DFT results

Ta3Ti3WIr5 [Cmm2], 1 + 1 superlattice
functional: DFT (r2SCAN)
volume: 15.5 Å³/atom

MnAl2Ga [P63/mmc]
functional: DFT (r2SCAN)
net moment: 0.46 μB/atom

VMoC2 [P3m1], 2 + 2 superlattice
functional: DFT (PBEsol)
volume: 9.7 Å³/atom

PbAt2, free-standing 2D crystal
functional: rev-vdW-DF2
calculated band gap: 2.12 eV

HfVTe4 [P-3m1], 1 + 1 superlattice
functional: PBEsol+DMFT
largest lasting moment of a d shell in the paramagnet: 1.634 μB
largest instantaneous moment of a d shell: 2.353 μB
mass enhancement of the quasiparticles: 2.566

Ni2Cu [P-3m1]
functional: WC
net moment: 0.31 μB/atom

Ba2Au2GaSn [P2_1/c], 2 + 2 superlattice
functional: hybrid DFT (HSE06)
calculated band gap: 0.00 eV

wolframite-type manganese molybdate [P2/c]
functional: PBEsol+DMFT
calculated band gap: 2.05 eV

KNaYb2Se4 [P-6m2], 1 + 1 superlattice
functional: hybrid DFT (HSE06)
remark: doubtful: two programs disagree under PBEsol; 4f levels left out
calculated band gap: 2.81 eV

C11b Cr2Al
functional: DFT (PBEsol)
remark: doubtful: the cells may be in different spin or electronic states, so their differences needn't come from the stated change
Young's modulus (Hill average): 264.4 GPa

ordered AgBr0.5I0.5, free-standing 2D crystal, two layers, parallel, I over a hollow
functional: DFT-LDA
calculated smallest direct gap: 1.083 eV

HfZrCuAgSn4 [Pm], 2 + 2 superlattice
functional: PET-OMat-S (machine-learned potential)
energy of formation: -0.24 eV/atom

Fe2MnPt2Ni [P4mm]
functional: DFT (PBEsol)
remark: not the ground state
density: 13.23 g/cm³
mean distance to the nearest neighbour: 2.571 Å
lattice constant a: 2.688 Å
lattice constant c: 10.69 Å
mean distance from Mn to its 12 nearest neighbours: 2.628 Å

MoFe3Co [Cm]
functional: DFT (PBEsol)
volume: 11.8 Å³/atom

NaLiPbGeBr6 [R3]
functional: PET-OMat-S (machine-learned potential)
energy of formation: -1.19 eV/atom

Fe2CuCo2NiCdGa [P-4m2], 2 + 2 superlattice
functional: DFT (PBEsol)
energy of formation: 0.04 eV/atom

Nb2Mo4Co3Ru3 [Pmm2], 1 + 1 superlattice
functional: DFT (PBEsol)
density: 10.47 g/cm³
mean distance to the nearest neighbour: 2.635 Å
lattice constant a: 2.742 Å
lattice constant b: 13.04 Å
lattice constant c: 4.656 Å
mean distance from Ru to its 12 nearest neighbours: 2.701 Å

Sr2CdSi [Amm2]
functional: DFT (PBEsol)
density of states within about 0.4 eV of the Fermi level: 0.722 states/eV per atom

ordered InBr0.5Cl0.5 [Pmmm], 3 + 3 superlattice
functional: DFT (PBEsol)
mean distance from Cl to its 6 nearest neighbours: 3.157 Å

CrB-type YGe [Cmcm]
functional: HISS
calculated band gap: 0.00 eV
expt.: band gap 0 eV (metallic, no gap)

cobalt(II) selenide (CoSe), free-standing 2D crystal, two layers, turned 180°, Se over Se
functional: EV93
work function: 3.93 eV

CVMo [P-3m1], 4 + 4 superlattice
functional: DFT (r2SCAN)
density of states within about 0.4 eV of the Fermi level: 0.516 states/eV per atom

orthorhombic silicon disulfide
functional: GW (G₀W₀@r2SCAN)
calculated band gap: 5.03 eV

RuB [P-6m2]
functional: DFT (r2SCAN)
density of states within about 0.4 eV of the Fermi level: 0.284 states/eV per atom

TaAl2 [Pnma]
functional: LAK
remark: doubtful: it includes the strain energy of another functional's geometry
energy of formation: -0.32 eV/atom

MoNi3Pd4 [P-4m2]
functional: DFT (PBEsol)
volume: 13.1 Å³/atom

Hf3Zr3MnInBi [P3], 2 + 2 superlattice
functional: MACE-MPA-0 (machine-learned potential)
shear modulus (Hill average): 43.19 GPa
Young's modulus (Hill average): 113.2 GPa
Poisson's ratio (Hill average): 0.311
longitudinal speed of sound in a polycrystal: 3.951 km/s
transverse speed of sound in a polycrystal: 2.071 km/s
elastic Debye temperature: 247.0 K

A15 Mo3Si [Pm-3n]
functional: PBEsol+DMFT
largest lasting moment of a d shell in the paramagnet: 0.084 μB
largest instantaneous moment of a d shell: 1.740 μB
mass enhancement of the quasiparticles: 1.094

Sr2MgZnP2F2 [P2_1/m], 2 + 2 superlattice
functional: DFT (r2SCAN)
remark: doubtful
hole mass (harmonic mean over directions): 0.526 m_e

RuO2 [P42/mnm]
functional: DFT (PBEsol)
energy of formation: -1.16 eV/atom
expt.: formation enthalpy -72.8 kcal/mol (298 K)

SrCaVO3 [P2/c], 2 + 2 superlattice
functional: hybrid DFT (HSE06)
remark: not the ground state
density: 4.715 g/cm³
mean distance to the nearest neighbour: 2.290 Å
lattice constant a: 8.028 Å
lattice constant b: 6.784 Å
lattice constant c: 5.861 Å
β of the conventional cell: 90.17 °

IrGeP [Pmn2_1]
functional: PET-OMAD-S (machine-learned potential)
bulk modulus: 175 GPa